## Zr2AgIn [I4/mmm], neutral Ag vacancy, 32-atom cell, from the pure elements
HSE06 results
remark: doubtful: it includes the strain energy of another functional's geometry
energy of formation: 1.9 eV

## Hf10PtSb5 [C2], neutral antimony monovacancy (next to 10 Hf), 32-atom cell, μi = μi(pure element)
PET-OMat-S (machine-learned potential) results
energy of formation: 3.4 eV

## Ca2Zn3Ga4Sn [P-4m2], neutral zinc monovacancy (5-fold site), 30-atom cell, μi = μi(pure element)
r²SCAN results
energy of formation: 1.1 eV

## InCoTiS3 [P21/m], neutral In-on-Co antisite, 36-atom cell, from the pure elements
PBEsol results
energy of formation: 1.8 eV

## Hf3Zr5N8 [P-1], neutral nitrogen monovacancy (site 2 of 4), 32-atom cell, μi = μi(pure element)
HSE06 results
remark: doubtful: it includes the strain energy of another functional's geometry
energy of formation: 3.2 eV

## InGa2Al5N8 [Pmm2], neutral nitrogen monovacancy (site 2 of 6), 32-atom cell, μi = μi(pure element)
r²SCAN results
energy of formation: 4.7 eV

## In3Se2S [C2/m], neutral antisite sulfur on the selenium sublattice (site 2 of 2), 36-atom cell, μi = μi(pure element)
rVV10 results
energy of formation: -0.3 eV

## Ag2In2GeSe6 [Cc], neutral germanium monovacancy, 44-atom cell, μi = μi(pure element)
SCAN+rVV10 results
remark: doubtful: it includes the strain energy of another functional's geometry
energy of formation: 2.5 eV

## Y5NiPb3 [P63/mcm], neutral Pb vacancy, 36-atom cell, from the pure elements
HSE06 results
remark: doubtful: it includes the strain energy of another functional's geometry
energy of formation: 3.0 eV

## Nb2RhAl3 [P6_3/mmc], neutral rhodium monovacancy, 36-atom cell, μi = μi(pure element)
AM05 results
remark: doubtful: it includes the strain energy of another functional's geometry
energy of formation: 3.2 eV

## In2GaAlN4 [P-42m], neutral antisite aluminum on the gallium sublattice, 32-atom cell, μi = μi(pure element)
r²SCAN results
energy of formation: -1.9 eV

## Mg2Sc2Au3Zn [P-4m2], neutral Au vacancy (site 3 of 3), 32-atom cell, from the pure elements
MACE-MPA-0 (machine-learned potential) results
energy of formation: 2.0 eV